Computed values

Co5Pt4Ni4 [I4/m, no. 87] / PET-OMat-S (machine-learned potential) / E_f: -0.07 eV atom⁻¹
Mg7InSn2 [I4/mmm, no. 139] / r²SCAN / E_f: -0.15 eV atom⁻¹
Ti2Co2In [P4/mbm, no. 127] / SevenNet-0 (machine-learned potential) / E_f: -0.40 eV atom⁻¹
ordered In0.25Al0.75Sb [R3m, no. 160] / r²SCAN / E_f: -0.24 eV atom⁻¹
Ba3ZnNi2O6 [C2, no. 5] / r²SCAN / E_f: -2.04 eV atom⁻¹
SrO2 [Pnma, no. 62] / vdW-DF-cx (remark: doubtful: it includes the strain energy of another functional's geometry) / E_f: -2.14 eV atom⁻¹; vs observed: SrO2 (tetragonal, I4/mmm): formation enthalpy = -633.5 kJ/mol (298 K)
SnZnS2 [Cm, no. 8], sheet, 1-layer slab / DFT-LDA / E_f: -0.37 eV atom⁻¹
ordered Sn0.4Ge0.6Te [Cm, no. 8] / GGA-PBEsol / E_f: -0.17 eV atom⁻¹